At the DD-PBE0 on HSE06 geometries level, the In–Li complex (In<sub>Hf</sub>–Li<sub>i</sub>) in monoclinic HfO<sub>2</sub> (P2<sub>1</sub>/c) (charge -1, spin 1/2, about C1 symmetry, nucleus: O with 4 Hf at 2.14 to 2.24 Å, 3.84 Å from the atom with the most spin) (remark: this charge is never the stable one) shows an isotropic part of the ¹⁷O hyperfine tensor of -2.26 MHz, a uniaxial hyperfine constant b of the oxygen-17 nucleus (A∥ = a + 2b) of -3.43 MHz, a nuclear quadrupole coupling constant of ¹⁷O of -0.76 MHz and a net unpaired spin inside the atomic Voronoi polyhedron of 0.042 electrons.